Calculated properties

crystal & case & theory & remark & vertical electron affinity [eV] & adiabatic electron affinity [eV] \\
\hline
gaseous Os(OH)2 & name: dihydroxoosmium & r²SCAN-D4//ωB97X-D3(BJ) & not checked against measurements; includes a large, rough spin-orbit shift; a ground state's spin is unsure & 0.84 & 1.38 \\